Simulation summary

Task: estimate the rev-vdW-DF2 result for the (100) face of BaAl2S4 (barium aluminum sulfide) (#125) (slab thickness = 7.7 Å).
Answer: ionization energy 6.43 eV

Task: estimate the r2SCAN result for WMoSSe3 (#6) (remark: doubtful: it includes the strain energy of another functional's geometry).
Answer: energy of formation -0.76 eV/atom

Task: estimate the PBEsol result for Ca3Co4Ga2 (010) (#12) (slab thickness = 4.1 Å).
Answer: surface energy 1.25 J/m2

Q: What does r2SCAN give for Sc6TaO12 (#148)?
A: The density of states within about 0.4 eV of the Fermi level is 0.584 states/eV per atom.

Task: estimate the r²SCAN+rVV10 result for Sc3Ni3Li2ZnAl3 (#44).
Answer: volume 14.4 Å³/atom

Task: estimate the LDA result for the point defect Va_Pd[0] in Ca2PtPdSn4 (#38) (32-atom cell, chemical potentials of the pure elements) (remark: doubtful: it includes the strain energy of another functional's geometry).
Answer: defect formation energy 2.00 eV

Task: estimate the PBEsol result for SrMgZnAuGa2 (#12).
Answer: density of states within about 0.4 eV of the Fermi level 0.366 states/eV per atom and energy of mixing from SrMgZn2Ga2 and SrMgAu2Ga2 in the P-3m1 structure -0.724 meV/atom

Task: estimate the PET-OMat-S (machine-learned potential) result for La3NdTe4Cl4 (#107).
Answer: energy of formation -2.03 eV/atom

Task: estimate the LAK result for Si3CGe2 (#8).
Answer: density of states within about 0.4 eV of the Fermi level 0.017 states/eV per atom

Task: estimate the LDA result for the (010) surface of InAl3Sb4 (Cm) (6.6 Å film) (remark: doubtful: it includes the strain energy of another functional's geometry).
Answer: surface energy 0.70 J/m2

Task: estimate the GAM result for CsHgBrICl (#11).
Answer: mean electron mass 0.43 m_e

Q: What does LDA give for chalcopyrite AgGaS2 (I-42d)?
A: The bulk modulus is 79 GPa.
In the lab, AgGaS2 (I-42d) shows a bulk modulus of 67 GPa (chalcopyrite).

Q: What does PBEsol give for MgLaRhGe2 (#119)?
A: The lowest optical phonon at the zone centre (negative if imaginary) is 103.4 cm⁻¹.

Task: estimate the PBEsol result for SrCaPd2Ga4Si2 (#5).
Answer: volume 18.4 Å³/atom

Q: What does rev-vdW-DF2 give for the point defect Se_As (site 1 of 3) in In8N3As5 (#25) (substitution level 1/10)?
A: The computed gap between filled and empty levels is 0.000 eV.

Q: What does vdW-DF-cx give for La3Pd4Zn4 (#12)?
A: The density of states within about 0.4 eV of the Fermi level is 0.550 states/eV per atom.

Task: estimate the HSE06 result for the point defect N_i[0] in Sc4CN (#10) (periodic cell with 24 atoms).
Answer: density of states within about 0.4 eV of the Fermi level 0.503 states/eV per atom

Task: estimate the r²SCAN-L result for Ge5Se6 (#12).
Answer: energy of formation -0.15 eV/atom

Q: What does HISS give for Cd2HgZn2Se5 (11-20) (#160) (slab thickness = 8.3 Å)?
A: The computed band gap is 2.45 eV.

Q: What does BEEF-vdW give for a (110)-cut slab of WCu4Al3 (with a thickness of about 8 Å)?
A: The density of states within about 0.2 eV of the Fermi level is 0.245 states/eV per atom.

Task: estimate the PET-OMAD-S+D3(BJ) (machine-learned potential) result for YAsSe (#62).
Answer: energy of formation -1.58 eV/atom

Q: What does PBEsol give for NaLi2CrO4 (I-42m)?
A: The net moment is 0.12 μB/atom.

Q: What does r²SCAN+D3(BJ)-ATM give for a 2D slab of Cu2HfSe3 (#11) (1 ML)?
A: The mean electron mass is 0.31 m_e.

Q: What does sX-LDA give for IrPTe (010) (#31) (slab thickness = 9.8 Å) (remark: doubtful: it includes the strain energy of another functional's geometry)?
A: The surface energy is 1.46 J/m2.